Simulation summary

cleavage of the Si-O bond in the hydrogen silsesquioxane model cluster SiH(OH)$_{2}$-OSiH$_{3}$ by aqueous H$_{3}$PO$_{4}$, 3 further explicit waters, etchant at 1 mol/L, associative path
functional: PBE0-D3(BJ)/SMD//B3LYP-D4
remark: this method missed its lab check; the change with temperature is unreliable
log10 of the Eyring rate constant per bond (s⁻¹) at 80 °C and 1 M etchant: 1.3
log10 of the Eyring rate constant per bond (s⁻¹) at 160 °C and 1 M etchant: 1.7

breaking of the Si–C bond in Si(OH)$_{3}$-CH(SiH$_{3}$)$_{2}$ (model cluster for SiC or SiCO) by aqueous HF, 3 further explicit waters, etchant at 1 mol/L, associative path
functional: PBE0-D3(BJ)/SMD//B3LYP-D4
remark: this method missed its lab check; the change with temperature is unreliable
log10 of the Eyring rate constant per bond (s⁻¹) at 80 °C and 1 M etchant: -7.8